bilayer of MoSiGeN4 (N-Ge-N-Mo-N-Si-N from the bottom) on WSi2N4 in AbBcBbA CaAbAaC stacking, stacking sequence read from the bottom up, capital letters denote anions, lattice-matched by strain by HSE06-D3(BJ) on r²SCAN+rVV10 geometries (remark: not checked against measurements; sensitive to the layer spacing, which this method didn't relax) -> energy relative to AbBcBbA BcCaCcB stacking 7.86 meV per unit cell
a bilayer of WSiGeN4 (N-Si-N-W-N-Ge-N from the bottom) on WSiGeN4 (N-Ge-N-W-N-Si-N from the bottom) midway between AbBcBbA BcCaCcB and AbBcBbA CaAbAaC stacking, sites lettered from the bottom, anions in capitals by optB86b-vdW (remark: not checked against measurements) -> energy relative to AbBcBbA BcCaCcB stacking 13.60 meV per unit cell, interlayer spacing between the facing atomic planes 3.073 Å